{"formula": "hexagonal Fe3Hf2Sn", "sg": "P6_3/mmc", "case": "neutral antisite Sn on the Hf sublattice, 36-site supercell", "xc": "MS-PBEl", "density of states within about 0.4 eV of the Fermi energy [states/eV per atom]": 0.573, "spin polarization ratio near the Fermi energy [%]": -9.25, "net magnetic moment of the simulation cell (spin only) [μ_B]": 27.66, "maximum local spin moment [μ_B]": 1.965}
{"formula": "trigonal Bi2Ca3Sb", "sg": "P-31m", "case": "neutral antisite Ca on the Sb sublattice, 36-atom host supercell, chemical potentials taken from the elemental phases", "xc": "LDA", "remark": "doubtful: it includes the strain energy of another functional's geometry", "E_form [eV]": 0.5}
{"formula": "Cu2PtC6N8H6", "sg": "P-3m1", "case": "neutral C-on-Cu antisite, 69-atom cell", "xc": "HISS", "calculated largest E_g near the Fermi energy [eV]": 4.040, "calculated HOMO-LUMO gap [eV]": 4.040, "net magnetic moment of the simulation cell (spin only) [μ_B]": 1, "maximum local spin moment [μ_B]": 0.672}
{"formula": "Cs2Tl3Cl5", "sg": "C2/m", "case": "(010) surface, 9.1 Å film", "xc": "optB88-vdW", "remark": "doubtful: it includes the strain energy of another functional's geometry", "surface energy [J/m^2]": 0.2}